optPBE-vdW run on ZrNiAl-type GdPdAl finished: net magnetic moment μ = 2.36 μ_B/atom
PBEsol run on MnRu2Al5 (I4/mmm) finished: net magnetic moment μ = 0.20 μ_B/atom
r2SCAN run on BaAg2VS4 (I222) finished: net magnetic moment μ = 0.13 μ_B/atom
PBEsol run on (100) MnNi4Ge surface (C2/m), film 15.0 angstroms in thickness finished: net magnetic moment μ = 0.63 μ_B/atom
PBEsol+SOC run on U4SbPN4 (Cmmm) finished: net magnetic moment μ = 0.46 μ_B/atom
HSEsol run on zircon dysprosium orthovanadate finished: net magnetic moment μ = 0.83 μ_B/atom
BEEF-vdW run on PtNi3 (R-3m), (11-20) surface, 7.8 Å film finished: net magnetic moment μ = 0.61 μ_B/atom
PBEsol run on (11-20) TaVCrC2 surface (R3m), film 8.9 angstroms in thickness finished: net magnetic moment μ = 0.11 μ_B/atom